Calculations on Ca2ZrO4 (#55) with hybrid DFT (HSE06) yield a lattice thermal conductivity κ_a at 300 K (Boltzmann transport, HSE06 hybrid functional) of 6.26 W/m·K, a lattice thermal conductivity κ_b at 300 K from HSE06 BTE calculations of 6.03 W/m·K, a BTE-predicted c-direction phonon thermal conductivity κ_ph at 300 K in HSE06 of 12.89 W/m·K, a phonon mean free path at 50% cumulative lattice thermal conductivity at 300 K (BTE, HSE06) of 22.2 nm, an isotopically pure mean κ_L at 300 K (HSE06, BTE) of 8.48 W/m·K and a fraction of the scattering of heat-carrying phonons arising from four-phonon (4ph) processes in an HSE06 Boltzmann transport calculation at 300 K of 6.4 %. Calculations on scheelite SrWO4 (I41/a) with DFT (r2SCAN) yield a volume per atom of 14.7 Å³ per atom. Calculations on a (111) slab of LaIr2Al2 (#129) with DFT (r2SCAN) yield a surface energy γ of 1.65 J/m². Calculations on Bi2TiO5 (#36) with DFT (r2SCAN) yield a phononic thermal conductivity κ_ph parallel to the crystallographic a axis at 300 K from the BTE at the r2SCAN level of 1.12 W/m·K, a phonon thermal conductivity along b at 300 K from r²SCAN Boltzmann transport calculations of 1.33 W/m·K, a lattice thermal conductivity κ_L in the c direction at 300 K from the phonon BTE with the r2SCAN functional of 1.56 W/m·K, a phonon mean-free-path at a normalised accumulated thermal conductivity of 0.5 at 300 K (Peierls–Boltzmann equation, r²SCAN) of 5.2 nm, an isotope-pure κ_ph at T = 300 K, averaged over directions (BTE, r2SCAN) of 1.34 W/m·K and a Γ_4ph/Γ_total of heat-carrying phonons at 300 K (r2SCAN, BTE) of 20.5 %. Calculations on Pd8Se (#139) with r2SCAN+rVV10, for the best-conducting or the mean polarisation (remark: above a zero of ε1 at 0.72 eV that is too damped to count) yield a lowest plasmon energy for the most conductive or the average polarisation of 23.65 eV. With DFT (r2SCAN), we obtain for a (211) slab of Ga2GeS (#122) a surface energy γ of 0.70 J/m². With r2SCAN+U, we obtain for Bi2MnPdO6 (#15) a heat of formation of -1.29 eV atom⁻¹. With DFT (r2SCAN), we obtain for NbNi2B2 (#12) an incompressibility of 240 GPa.